Calculated properties

With r2SCAN on r2SCAN+rVV10 geometries, we obtain for a surface O atom (bonded to 2 Hf, and to Zr of the adsorbate; 0.1 Å above the adsorbate-free surface's top heavy atom) beside intact adsorbed ZrCl4 on HfO$_2$(001) (monoclinic, clean surface) (coverage 0.95 per nm²) (remark: the surface is metastable, as it has a lower form; partly dissociated, with a bond stretched by over 18%; a bond of the surface opens) a Bader atomic charge q(O) in the electronic ground state of -1.29 e and a Bader charge of O with the core hole (hole charge included) of -0.79 e.
With r2SCAN, we obtain for a pair made of Y on the Zr site and W on the Hf site (Y$_{\mathrm{Zr}}$–W$_{\mathrm{Hf}}$) in ZrHfO$_4$ [Pc, No. 7] (polar orthorhombic phase, Hf and Zr in alternate (001) planes, charge +1, atom: O with 1 W at 1.90 Å, 1 Y at 2.22 Å and 1 Zr at 2.23 Å, 1.9 Å from the defect) a ground-state q$_{Bader}$(O) of -1.20 e and a defect-induced change in the Bader charge on oxygen of 0.12 e.
Calculations on a surface O atom (bonded to H and 2 La; accepting an H bond from O; 0.2 Å above the adsorbate-free surface's top heavy atom) beside intact adsorbed HCOOH on hydroxylated h-La$_2$O$_3$(0001) with 10.0 OH nm⁻² (coverage 0.83 per nm²) with r2SCAN on r2SCAN+rVV10 geometries (remark: one of several forms of this termination; the surface is metastable, as it has a lower form; at best metastable, as a reacted form is lower; a bond of the surface opens; a little less sure, as it converged slowly) yield a Bader charge of O with the core hole (hole charge included) of -0.81 e.
Calculations on an O atom (bonded to C, and to 3 Co of the surface) of intact adsorbed acetone on bare Co(0001) slab (coverage 1.19 per nm²) with r2SCAN on r2SCAN+rVV10 geometries yield a Bader atomic charge q(O) in the electronic ground state of -1.13 e, a Bader charge of O with the core hole (hole charge included) of -0.75 e and a ΔN$_{Bader}$ of the adsorbate (core-hole state minus ground state, overestimates charge transfer) of 0.77.
Calculations on an added O atom (bonded to 6 Ti at 2.17 to 2.21 Å; 4.3 Å into the electrode from the electrode's outer plane) at O on N's site (4.3 Å into the electrode from the electrode's outer plane) in a stack of TiN(001)/a-Al$_2$O$_3$/TiN(001) stack with 5.2 extra O atoms per nm² with r2SCAN (remark: one small model of the interface; the stack has a lower, rebuilt form) yield a net atomic charge of O from Bader analysis of the ground state of -1.47 e.
Calculations on an O atom (in HO2; bonded to O, and to 2 In of the surface) of reacted H2O2 (split into HO2 (on In) and H (on O)) on clean In$_2$O$_3$(111) (bixbyite, space group Ia-3) (coverage 0.56 per nm²) with r2SCAN on r2SCAN+rVV10 geometries (remark: other products may be lower) yield a Bader atomic charge q(O) in the electronic ground state of -0.61 e.
With r2SCAN on r2SCAN+rVV10 geometries, we obtain for an O atom (in C11H10Co2O5; bonded to C, and to 3 W of the surface) of the adsorbed product of the step CCTBA → CO* + C11H10Co2O5* (CCTBA dissociates at its Co-C bond) on bare W(110) slab (coverage 0.88 per nm²) (remark: the product may have lower forms) a Bader atomic charge q(O) in the electronic ground state of -1.17 e, a Bader charge of O with the core hole (hole charge included) of -0.78 e and a ΔN$_{Bader}$ of the adsorbate (core-hole state minus ground state, overestimates charge transfer) of 0.81.
Calculations on an O atom (bonded to 1 Si at 1.65 Å, 1 Zr at 2.11 Å and 1 Hf at 2.12 Å; bonded to the added Si; 3.8 Å into the orthorhombic Hf0.5Zr0.5O2 from the electrode's outer plane that the polarization points away from) at Si on Zr's site (3.2 Å into the orthorhombic Hf0.5Zr0.5O2 from the electrode's outer plane that the polarization points away from) in a stack of orthorhombic Hf$_{0.5}$Zr$_{0.5}$O$_2$ capacitor with TiN(111) electrodes and an excess of 5.6 oxygen atoms per nm² with r2SCAN (remark: one small model of the interface; the oxide has a head-to-head domain wall) yield a net atomic charge of O from Bader analysis of the ground state of -1.53 e and an increase in electron population on the core-hole atom from states within about 1 eV of the Fermi energy of 0.00.
With r2SCAN, we obtain for a pair made of interstitial Li and Cu on the Zn site (Li$_{\mathrm{i}}$–Cu$_{\mathrm{Zn}}$) in wurtzite ZnO (charge 0, atom: O with 1 Cu at 1.85 Å, 3 Zn at 1.99 to 2.02 Å and 1 Li at 2.17 Å, 1.8 Å from the defect) a ground-state q$_{Bader}$(O) of -1.25 e and a defect-induced change in the Bader charge on oxygen of 0.02 e.
With r2SCAN, we obtain for a pair made of Sr on the Zr site and C on the O site (Sr$_{\mathrm{Zr}}$–C$_{\mathrm{O}}$) in monoclinic ZrO$_2$ (charge -2, on the O site with 4 Zr at 2.15 to 2.27 Å) an O Bader charge (one atom, 2.4 Å from the defect center) of -1.35 e, an O Bader charge (one atom, 2.5 Å from the defect center) of -1.34 e, a Zr Bader charge (one atom, 2.5 Å from the defect center) of 2.46 e, a Zr Bader charge (one atom, 2.6 Å from the defect center) of 2.48 e, an O Bader charge (one atom, 2.7 Å from the defect center) of -1.19 e and a Zr Bader charge (one atom, 2.9 Å from the defect center) of 2.57 e.
Calculations on a surface O atom (bonded to 2 Ga, and to Si of the adsorbate; 0.2 Å below the adsorbate-free surface's top heavy atom; one of 2 alike) beside reacted SiH3(NiPr2) (split into C6H16NSi (on Ga and O) and H (on Ga)) on bare (010) face of beta-Ga$_2$O$_3$ (coverage 0.73 per nm²) with r2SCAN on r2SCAN+rVV10 geometries (remark: the surface is metastable, as it has a lower form; other products may be lower) yield a Bader atomic charge q(O) in the electronic ground state of -1.45 e, a Bader charge of O with the core hole (hole charge included) of -0.87 e and a highest minus lowest initial-state O 1s core-level shift (CLS) among like atoms of 0.07 eV.
Calculations on a pair made of interstitial H and Mg on the Al site (H$_{\mathrm{i}}$–Mg$_{\mathrm{Al}}$) in rhombohedral perovskite AlLaO$_3$ (charge 0, atom: O with 1 H at 0.99 Å, 1 Al at 1.90 Å, 1 Mg at 2.10 Å and 4 La at 2.56 to 2.98 Å, 1.0 Å from the defect) with r2SCAN yield a ground-state q$_{Bader}$(O) of -1.46 e and a defect-induced change in the Bader charge on oxygen of 0.09 e.
With r2SCAN on r2SCAN+rVV10 geometries, we obtain for an O atom (bonded to 2 Si of the surface) of reacted N2O (split into N2 (with no bond to the surface) and O (on Si)) on bare Si$_{0.5}$Ge$_{0.5}$(100) slab with surface dimers buckled in a p(2 × 2) pattern (coverage 0.82 per nm²) (remark: one random arrangement of the alloy; other products may be lower) a Bader atomic charge q(O) in the electronic ground state of -1.64 e, a Bader charge of O with the core hole (hole charge included) of -0.99 e and a ΔN$_{Bader}$ of the adsorbate (core-hole state minus ground state, overestimates charge transfer) of 0.34.
Calculations on F on O's site next to Y on Al's site in α-Al2O3 [R-3c] (charge -1) with r2SCAN yield an O Bader charge (one atom, 2.7 Å from the defect center) of -1.67 e, an O Bader charge (one atom, 2.8 Å from the defect center) of -1.66 e, an Al Bader charge (one atom, 3.0 Å from the defect center) of 2.51 e, a q$_{Bader}$(O) at 3.1 Å from the defect centre (mean of 2 atoms, lower-valued of 2 distinct sets there) of -1.71 e, a Bader charge of one O atom 3.1 Å from the defect center (higher value of the 2 types at that distance) of -1.62 e and a 2-atom average of the O net atomic charge (Bader) at 3.2 Å from the defect center of -1.69 e.
With r2SCAN, we obtain for O trapped at a vacancy of Ti in TiTaN2 [I41/amd] (O next to 1 Ti and 2 Ta and 3 N) (remark: the real crystal is probably full of vacancies, unlike this ideal one) a net Bader charge of oxygen of -1.05 e and a Bader atomic volume of oxygen of 8.9 Å³.
Calculations on a surface O atom (bonded to Si; accepting an H bond from O; 0.7 Å below the adsorbate-free surface's top heavy atom) beside intact adsorbed OH on amorphous SiO$_2$ surface with OH at an areal density of 4.1 nm⁻² (coverage 0.69 per nm²) with r2SCAN on r2SCAN+rVV10 geometries (remark: one small patch, and a learned potential made the glass; the surface is metastable, as it has a lower form; a bond of the surface opens) yield a Bader atomic charge q(O) in the electronic ground state of -0.88 e and an O atomic spin moment (ground state) of 0.69 μB.
Calculations on an O atom (bonded to C, and to Pd of the surface; accepting an H bond from O) of intact adsorbed hexafluoroacetylacetone (enol) on bare Pd(111) slab (coverage 0.95 per nm²) with r2SCAN on r2SCAN+rVV10 geometries yield a Bader atomic charge q(O) in the electronic ground state of -1.09 e, a Bader charge of O with the core hole (hole charge included) of -0.72 e and a ΔN$_{Bader}$ of the adsorbate (core-hole state minus ground state, overestimates charge transfer) of 0.74.
With r2SCAN, we obtain for a pair made of N on the O site and F on the O site (N$_{\mathrm{O}}$–F$_{\mathrm{O}}$) in zircon-type ZrSiO$_4$ (charge 0) an O Bader charge (one atom, 3.3 Å from the defect center) of -1.48 e, a Zr Bader charge (one atom, 3.3 Å from the defect center) of 2.69 e, a Zr Bader charge (one atom, 3.4 Å from the defect center) of 2.74 e, a 2-atom average of the O net atomic charge (Bader) at 3.8 Å from the defect center of -1.48 e, a 2-atom average of the O net atomic charge (Bader) at 3.9 Å from the defect center of -1.49 e and an O Bader charge (one atom, 4.1 Å from the defect center) of -1.49 e.
With r2SCAN, we obtain for an O atom (bonded to 3 Al at 1.75 to 1.80 Å; 2.6 Å from the defect's centre; 4.3 Å into the amorphous Al2O3 from the electrode's outer plane) at interstitial F (2.0 Å into the amorphous Al2O3 from the electrode's outer plane) in a stack of TaN(001)/a-Al$_2$O$_3$/TaN(001) stack with 4.8 extra O atoms per nm² (remark: one small model of the interface; the stack has a lower, rebuilt form) a net atomic charge of O from Bader analysis of the ground state of -1.73 e and an increase in electron population on the core-hole atom from states within about 1 eV of the Fermi energy of 0.00.
With r2SCAN on r2SCAN+rVV10 geometries, we obtain for an O atom (bonded to H and C; donating an H bond to N) of intact adsorbed acetylacetone (enol) on clean GaN(10$\bar{1}$0) (coverage 1.01 per nm²) (remark: at best metastable, as a reacted form is lower) a Bader atomic charge q(O) in the electronic ground state of -1.24 e, a Bader charge of O with the core hole (hole charge included) of -0.74 e and a ΔN$_{Bader}$ of the adsorbate (core-hole state minus ground state, overestimates charge transfer) of 0.32.
Calculations on a surface O atom (bonded to Si; accepting 3 H bonds from N; level with the adsorbate-free surface's top heavy atom) beside reacted Ta(NtBu)(NEt2)3 (turned into C16H40N4Ta (with H from the slab, with no bond to the surface)) on β-Si3N4(0001) with 6.0 OH and 6.0 NH per nm² (coverage 0.67 per nm²) with r2SCAN on r2SCAN+rVV10 geometries (remark: the surface is metastable, as it has a lower form; other products may be lower) yield a Bader atomic charge q(O) in the electronic ground state of -1.54 e and a Bader charge of O with the core hole (hole charge included) of -0.88 e.
Calculations on a pair made of an O monovacancy and Ca on the Y site (V$_{\mathrm{O}}$–Ca$_{\mathrm{Y}}$) in cubic Y$_2$O$_3$ (charge -1, on the Y site with 6 O at 2.28 Å) with r2SCAN (remark: leaves out electrons in basins with no nucleus) yield a 2-atom average of the O net atomic charge (Bader) at 2.4 Å from the defect center of -1.48 e, a Bader charge of one Y atom 2.8 Å from the defect center (lower value of the 2 types at that distance) of 1.79 e, a Bader charge of one Y atom 2.8 Å from the defect center (higher value of the 2 types at that distance) of 2.04 e, a 2-atom average of the O net atomic charge (Bader) at 2.8 Å from the defect center of -1.47 e, an Y Bader charge (one atom, 3.1 Å from the defect center) of 1.87 e and a 2-atom average of the O net atomic charge (Bader) at 3.5 Å from the defect center of -1.47 e.
Calculations on O on C's site next to Ti on Si's site in 4H-SiC [P63mc] (4H polytype, charge 0, on the C site with 4 Si at 1.88 to 1.90 Å and the Si site with 4 C at 1.88 to 1.89 Å, atom: O with 2 Si at 1.69 Å and 1 Ti at 2.10 Å, part of the defect) with r2SCAN (remark: the ground state's spin is unsure) yield a ground-state q$_{Bader}$(O) of -1.65 e.
Calculations on an O atom (bonded to W, and to Si of the surface) of intact adsorbed WOCl4 on bare CoSi2(111), ending in a Si-Co-Si trilayer (coverage 0.91 per nm²) with r2SCAN on r2SCAN+rVV10 geometries (remark: partly dissociated, with a bond stretched by over 18%; at best metastable, as a reacted form is lower) yield a Bader atomic charge q(O) in the electronic ground state of -1.22 e, a Bader charge of O with the core hole (hole charge included) of -0.82 e and a ΔN$_{Bader}$ of the adsorbate (core-hole state minus ground state, overestimates charge transfer) of 0.77.